DFT results

* K2RuPbH6 [Fm-3m]: r²SCAN+rVV10 theoretical density 5.02 g/cm³, energy above the convex hull of competing phases 146 meV atom⁻¹, E$_{coh}$ 2.67 eV per atom
* Rb2InBrCl2 [Immm]: optB86b-vdW theoretical density 3.40 g/cm³, energy above the convex hull of competing phases 28 meV atom⁻¹
* Sc$_2$Te$_2$ICl [P2$_1$/m, #11]: r²SCAN+D4 theoretical density 4.37 g/cm³
* PdGaAl [Pnma, #62]: r2SCAN theoretical density 6.56 g/cm³, energy above the convex hull of competing phases 77 meV atom⁻¹, E$_{coh}$ 4.05 eV per atom, N(E$_F$) 0.37 per eV per atom
* InTiTaO$_6$ [P4$_2$, #77]: r2SCAN theoretical density 6.97 g/cm³, energy above the convex hull of competing phases 43 meV atom⁻¹, E$_{coh}$ 6.38 eV per atom
* Sr$_5$HgGe$_2$ [I4/mcm, #140], without spin polarization: r2SCAN theoretical density 4.69 g/cm³, E$_{coh}$ 2.73 eV per atom, N(E$_F$) 0.722 per eV per atom
* Ti5Se4 [I4/m]: r2SCAN theoretical density 5.63 g/cm³, energy above the convex hull of competing phases -14 meV atom⁻¹, E$_{coh}$ 4.90 eV per atom, N(E$_F$) 0.74 per eV per atom
* Ra$_3$Ga$_2$N$_4$ [Pnna, #52]: r2SCAN theoretical density 8.27 g/cm³, energy above the convex hull of competing phases -6 meV atom⁻¹, E$_{coh}$ 3.81 eV per atom
* TlF-I [P4/nmm]: r2SCAN theoretical density 8.60 g/cm³, energy above the convex hull of competing phases -220 meV atom⁻¹, E$_{coh}$ 3.36 eV per atom; vs measured: TlF (Pbcm): cohesive energy 582 kJ/mol, or 3.02 eV per atom (heats of formation); TlF (α): density 8.36 g/cm³
* RbBiCl$_2$F$_2$ [P2$_1$/m, #11]: r²SCAN+rVV10 theoretical density 4.34 g/cm³, E$_{coh}$ 3.51 eV per atom
* La$_2$Th$_2$O$_4$Te$_3$ [I4/mmm, #139]: r2SCAN theoretical density 8.03 g/cm³, energy above the convex hull of competing phases 67 meV atom⁻¹, E$_{coh}$ 6.52 eV per atom
* K$_2$Si$_4$O$_9$ (potassium tetrasilicate) [P2$_1$2$_1$2$_1$, #19]: r2SCAN theoretical density 2.73 g/cm³, energy above the convex hull of competing phases 48 meV atom⁻¹, E$_{coh}$ 5.88 eV per atom; vs measured: K2Si4O9 (phase not stated): density 2.335 g/cm³
* SrCaBi [I4/mmm, #139]: r²SCAN+rVV10 theoretical density 5.24 g/cm³, E$_{coh}$ 3.24 eV per atom
* wolframite-type scandium tantalate [P2/c, #13]: r2SCAN theoretical density 6.89 g/cm³, energy above the convex hull of competing phases -71 meV atom⁻¹, E$_{coh}$ 7.37 eV per atom
* In$_2$AlAsTe$_3$ [Pm, #6]: PBE theoretical density 5.04 g/cm³, energy above the convex hull of competing phases 34 meV atom⁻¹, E$_{coh}$ 2.94 eV per atom, N(E$_F$) 0.01 per eV per atom
* η-Ti$_3$N$_2$ [R$\bar{3}$m, #166]: r²SCAN+rVV10 theoretical density 5.15 g/cm³, energy above the convex hull of competing phases 9 meV atom⁻¹, E$_{coh}$ 6.60 eV per atom, N(E$_F$) 0.34 per eV per atom